We ran r²SCAN+rVV10 on Sr4TiN4 (P-1) and found that its elastic shear modulus is 35 GPa and its elastic modulus is 92 GPa.

We ran r2SCAN on a (111)-oriented surface of Re1 V3 (Fm-3m) and found that its surface energy γ is 3.29 J m-2.

We ran Meep, on r²SCAN with the gap of HSE06 on BaCd(CO3)2 (R-3) and found that its WGP extinction ratio at λ = 193 nm is 0.9 dB and its wire grid polariser transmission at 193 nm is 91 %.

We ran r²SCAN+rVV10, for the best-conducting or the mean polarisation on Bi1 Sc2 Se1 (R-3m) (remark: above a zero of ε1 at 1.32 eV that is too damped to count) and found that its lowest plasmon excitation energy (polarization-averaged or polarized along the best-conducting direction) is 16.36 eV.

We ran r2SCAN on SrCu3As2 (C2/m) and found that its E_f is -0.51 eV/atom.

We ran r2SCAN on 2H-zinc monoselenide and found that its E_f is -0.85 eV/atom. Measurements on ZnSe (F-43m) find a formation enthalpy of -163.2 kJ/mol (298 K).

When Pt1 Sb1 Te1 (P2_13) is calculated with r²SCAN+rVV10, the volume is 23.7 A^3/atom.

We ran r²SCAN+rVV10 on 1T-moly disulfide and found that its charge-current spin polarization Pj (majority spin positive) is 0.00 %, its square root of the Fermi-surface average of v_F² is 4.46 10⁵ m/s, its minimum directional plasma frequency is 1.96 eV, its ρ × λ is 21.0 10⁻¹⁶ Ω m², its resistivity × electron MFP, best axis is 16.0 10⁻¹⁶ Ω m² and its ρλ figure of merit along the least favorable axis is 55.3 10⁻¹⁶ Ω m².